Calculated properties

rev-vdW-DF2 run on SnP in R-3m finished: elastic stiffness c33 = 49.59 GPa, elastic stiffness c44 = 10.99 GPa, ν_H = 0.266
DFT-PBEsol run on Mg4Sb2N in #139, same cell size and shape as Mg4Bi2N finished: elastic stiffness c33 = 87.27 GPa, elastic stiffness c44 = 11.99 GPa, ν_H = 0.330, aggregate compressional wave velocity V_P = 4.368 km s⁻¹, aggregate shear-wave velocity V_S = 2.203 km s⁻¹, Debye temperature (elastic) = 270.1 K
DFT (r2SCAN) run on Cu2NiSn intermetallic in #129 finished: elastic stiffness c33 = 161.9 GPa, elastic stiffness c44 = 76.08 GPa, ν_H = 0.369, aggregate compressional wave velocity V_P = 4.623 km s⁻¹, aggregate shear-wave velocity V_S = 2.107 km s⁻¹, Debye temperature (elastic) = 297.1 K
DFT-PBEsol run on V2WMo2 in R-3m finished: elastic stiffness c33 = 360.9 GPa, elastic stiffness c44 = 121.9 GPa, ν_H = 0.326, aggregate compressional wave velocity V_P = 5.961 km s⁻¹, aggregate shear-wave velocity V_S = 3.032 km s⁻¹, Debye temperature (elastic) = 416.0 K
DFT-PBEsol run on vanadium iridium germanide VIrGe in #111, same cell size and shape as TaIrGe finished: elastic stiffness c33 = 170.4 GPa, elastic stiffness c44 = 63.00 GPa, ν_H = 0.288, aggregate compressional wave velocity V_P = 4.459 km s⁻¹, aggregate shear-wave velocity V_S = 2.434 km s⁻¹, Debye temperature (elastic) = 308.1 K
DFT-PBEsol run on CaRhFeP2 in I-4m2 finished: elastic stiffness c33 = 169.0 GPa, elastic stiffness c44 = 92.56 GPa, ν_H = 0.219, aggregate compressional wave velocity V_P = 6.554 km s⁻¹, aggregate shear-wave velocity V_S = 3.931 km s⁻¹, Debye temperature (elastic) = 529.9 K
DFT-PBEsol run on ferroelectric LiTaO3 finished: elastic stiffness c33 = 276.0 GPa, elastic stiffness c44 = 97.94 GPa, ν_H = 0.219, aggregate compressional wave velocity V_P = 5.846 km s⁻¹, aggregate shear-wave velocity V_S = 3.507 km s⁻¹, Debye temperature (elastic) = 527.1 K; vs experiment: C33 279.8 GPa (single crystal, 298 K), C44 96 GPa (single crystal, 298 K, constant electric field), Poisson's ratio 0.207 (trigonal, 298 K, Hill average of single-crystal elastic constants), longitudinal speed of sound 6.19 km/s, transverse speed of sound 3.514 km/s (trigonal, 298 K, Hill average of single-crystal elastic constants), Debye temperature 452 K (diffraction, tantalum-rich crystal, X-ray Debye-Waller factor)
DFT-PBEsol run on Sc3Zn4Si2 in P-62m finished: elastic stiffness c33 = 186.1 GPa, elastic stiffness c44 = 97.94 GPa, ν_H = 0.202, aggregate compressional wave velocity V_P = 6.330 km s⁻¹, aggregate shear-wave velocity V_S = 3.870 km s⁻¹, Debye temperature (elastic) = 504.4 K
DFT (r2SCAN) run on V4PbC2As in #187, same cell size and shape as V4GaC2As finished: elastic stiffness c33 = 403.5 GPa, elastic stiffness c44 = 143.0 GPa, ν_H = 0.296, aggregate compressional wave velocity V_P = 6.896 km s⁻¹, aggregate shear-wave velocity V_S = 3.711 km s⁻¹, Debye temperature (elastic) = 541.8 K
DFT-PBEsol run on Z-phase TaCrN finished: elastic stiffness c33 = 551.5 GPa, elastic stiffness c44 = 136.1 GPa, ν_H = 0.259, aggregate compressional wave velocity V_P = 6.755 km s⁻¹, aggregate shear-wave velocity V_S = 3.851 km s⁻¹, Debye temperature (elastic) = 575.0 K
DFT-PBEsol run on potassium lanthanum telluride KLaTe4 in #125 finished: elastic stiffness c33 = 32.25 GPa, elastic stiffness c44 = 11.15 GPa, ν_H = 0.256, aggregate compressional wave velocity V_P = 2.930 km s⁻¹, aggregate shear-wave velocity V_S = 1.678 km s⁻¹, Debye temperature (elastic) = 169.8 K
optB86b-vdW run on CSe2 in #136 finished: elastic stiffness c33 = 8.56 GPa, elastic stiffness c44 = 3.15 GPa, ν_H = 0.346
DFT-PBEsol run on zinc tin telluride Zn2SnTe3 in #164 finished: elastic stiffness c33 = 90.44 GPa, elastic stiffness c44 = 30.38 GPa, ν_H = 0.304, aggregate compressional wave velocity V_P = 3.664 km s⁻¹, aggregate shear-wave velocity V_S = 1.945 km s⁻¹, Debye temperature (elastic) = 221.2 K
hybrid DFT (HSE06) run on Sr2NI in #166 finished: elastic stiffness c33 = 83.38 GPa, elastic stiffness c44 = 23.76 GPa, ν_H = 0.250, aggregate compressional wave velocity V_P = 4.075 km s⁻¹, aggregate shear-wave velocity V_S = 2.353 km s⁻¹, Debye temperature (elastic) = 259.5 K
hybrid DFT (HSE06) run on lead zirconium nitride PbZrN2 in #166, same cell size and shape as CaZrN2 finished: elastic stiffness c33 = 439.5 GPa, elastic stiffness c44 = 138.0 GPa, ν_H = 0.285, aggregate compressional wave velocity V_P = 6.442 km s⁻¹, aggregate shear-wave velocity V_S = 3.535 km s⁻¹, Debye temperature (elastic) = 496.7 K
DFT-PBEsol run on strontium zinc bismuth hydride SrZnBiH in #156 finished: elastic stiffness c33 = 55.51 GPa, elastic stiffness c44 = 30.36 GPa, ν_H = 0.223, aggregate compressional wave velocity V_P = 3.447 km s⁻¹, aggregate shear-wave velocity V_S = 2.057 km s⁻¹, Debye temperature (elastic) = 242.8 K